Calculated properties

DFT (r2SCAN) gives Mn₂V₂C₃ (C2/m) an average distance from the Mn site to its 4 nearest neighbors of 2.020 Å.